DFT (r2SCAN) gives ErCuSn (P63/mmc) a real permittivity ε′ at 633 nm of -6.0 and an ε″(633 nm) of 17.
DFT (r2SCAN) predicts that BaCaAuSi3 (Fmmm) has a real permittivity ε′ at 633 nm of 13 and an ε″(633 nm) of 16.